tetragonal VHf6CN6 (space group I4/mmm, No. 139), tungsten incorporated on the hafnium sublattice (W_Hf) (site 3 of 3), with 16.7% tungsten by DFT-LDA => D(E) averaged from about 0.4 eV below to about 0.4 eV above E_F 0.435 states/eV per atom
Ca3RhGa3Ge2 (space group P-62m) by GGA-PBEsol => D(E) averaged from about 0.4 eV below to about 0.4 eV above E_F 0.452 states/eV per atom
tetragonal pentamolybdenum trisilicide (space group I4/mcm, No. 140), germanium incorporated on the silicon sublattice (GeSi) (next to 8 Mo and 2 Si), on 1 of 18 sublattice sites by GGA-PBEsol => D(E) averaged from about 0.4 eV below to about 0.4 eV above E_F 0.648 states/eV per atom
orthorhombic RhIrLaAs2 (space group Cmme, No. 67), phosphorus incorporated on the arsenic sublattice (PAs) (4-fold site), on 1 of 12 sublattice sites by HSE06 hybrid DFT => D(E) averaged from about 0.4 eV below to about 0.4 eV above E_F 0.419 states/eV per atom
hexagonal ordered Sc5Sb1.5As1.5 (space group P-62m, No. 189), neutral scandium antisite on the arsenic site (ScAs), periodic cell with 32 atoms by r2SCAN meta-GGA => D(E) averaged from about 0.4 eV below to about 0.4 eV above E_F 0.854 states/eV per atom
trigonal AlTa2Zr3C2 (space group P3m1, No. 156), cadmium incorporated on the aluminum sublattice (CdAl), on 1 of 4 sublattice sites by r2SCAN meta-GGA => D(E) averaged from about 0.4 eV below to about 0.4 eV above E_F 0.615 states/eV per atom
trigonal Mn3LiS4F2 (space group P-3m1, No. 164), germanium incorporated on the manganese sublattice (GeMn) (next to 3 F and 3 S), on 1 of 9 sublattice sites by DFT-LDA => D(E) averaged from about 0.4 eV below to about 0.4 eV above E_F 0.349 states/eV per atom, spin polarization near the Fermi level 48.46 %, M_tot per cell 30.87 μB, largest on-site spin moment 4.232 μB
TaSn2 (space group I4/mcm), Ga substituting for Sn, 1 in 16 by HSE12 => D(E) averaged from about 0.4 eV below to about 0.4 eV above E_F 0.358 states/eV per atom
hexagonal Ga3Zn2Ca (space group P6/mmm, No. 191), indium incorporated on the zinc sublattice (InZn), on 1 of 12 sublattice sites by GGA-PBEsol => D(E) averaged from about 0.4 eV below to about 0.4 eV above E_F 0.360 states/eV per atom
V5Rh4Pd (space group P4/mmm), Ni substituting for Rh (site 1 of 2), 25% Ni by GGA-PBEsol => D(E) averaged from about 0.4 eV below to about 0.4 eV above E_F 1.085 states/eV per atom
orthorhombic CuZr2Ge4 (space group Cmcm, No. 63), silicon incorporated on the germanium sublattice (SiGe) (site 3 of 4), with 12.5% silicon by HSE06 hybrid DFT => D(E) averaged from about 0.4 eV below to about 0.4 eV above E_F 0.234 states/eV per atom
Sc2HfPd9 (space group P4/mmm), neutral Pd vacancy (site 3 of 4), 24-atom cell by MS1 => D(E) averaged from about 0.4 eV below to about 0.4 eV above E_F 0.510 states/eV per atom